DFT results

According to DFT-r2SCAN, C14 Al2Zr (20-23) has a γ_surf of 1.92 J m-2.

At the DFT-r2SCAN level, monoclinic BiLaO4 (0 2 1) (space group C2/c) shows a γ_surf of 0.71 J m-2.

At the DFT-r2SCAN level, orthorhombic AgMoO6As (0 1 0) (space group P212121) shows a γ_surf of 0.33 J m-2.

According to DFT-r2SCAN, cubic Al16Os7Hf6 (1 1 0) (space group Fm-3m) has a γ_surf of 2.01 J m-2.

At the DFT-r2SCAN level, orthorhombic NiPuC2 (1 0 0) (space group Amm2) shows a γ_surf of 1.56 J m-2.

At the DFT-r2SCAN level, rhombohedral MoV7 (01-12) (space group R-3m) shows a γ_surf of 2.53 J m-2.

According to r²SCAN+rVV10, the (31-1) surface of Sc5S7 (space group C2/m) has a γ_surf of 0.80 J m-2.

According to r²SCAN+U, β-CuB4O7 (3 1 0) has a γ_surf of 0.71 J m-2.

At the DFT-r2SCAN level, the (10-1) surface of PbAs2O4 (space group P21/c) shows a γ_surf of 0.36 J m-2.

According to r²SCAN+rVV10, tetragonal BiSn5La8 (1 0 0) (space group I-4) has a γ_surf of 1.02 J m-2.

At the DFT-r2SCAN level, orthorhombic Fe2DySiC (0 0 1) (space group Cmcm) shows a γ_surf of 2.44 J m-2.

According to DFT-r2SCAN, orthorhombic V20Si4C7P (1 0 2) (space group Cmm2) has a γ_surf of 2.74 J m-2.

At the DFT-r2SCAN level, the (210) surface of SmRh (space group Pm-3m) shows a γ_surf of 1.36 J m-2.

According to DFT-r2SCAN, the (102) surface of BaPd2Zn2 (space group I4/mmm) has a γ_surf of 0.84 J m-2.

According to DFT-r2SCAN, orthorhombic YBO3 (0 0 1) (space group Pnma) has a γ_surf of 0.89 J m-2.

According to DFT-PBEsol, monoclinic Sn2Pt3Sb4 (1 0 1) (space group Pm) has a γ_surf of 1.08 J m-2.

At the DFT-r2SCAN level, Ni3Mg2Si Laves phase (20-25) (spin polarisation off) shows a γ_surf of 1.96 J m-2.

At the DFT-r2SCAN level, the (112) surface of Be2PbSnP4 (space group I-4) shows a γ_surf of 0.80 J m-2.

According to DFT-r2SCAN, monoclinic Rh3Dy2Si5 (0 1 0) (space group C2/c) has a γ_surf of 1.62 J m-2.

At the r²SCAN+rVV10 level, orthorhombic WK2Se4 (1 1 1) (space group Pnma) shows a γ_surf of 0.24 J m-2.

According to DFT-r2SCAN, triclinic Zn8Ge4Si4AsP15 (-1 2 1) (space group P1) has a γ_surf of 0.96 J m-2.

According to r²SCAN+rVV10, orthorhombic Zn2NaF5 (0 4 1) (space group Cmcm) has a γ_surf of 0.60 J m-2.

According to DFT-r2SCAN, the (111) surface of BaAlF5 (space group P212121) has a γ_surf of 0.49 J m-2.

At the DFT (LDA) level, rhombohedral InPbO2 (01-15) (space group R-3m) (remark: perhaps lowered by a distortion) shows a γ_surf of 0.71 J m-2.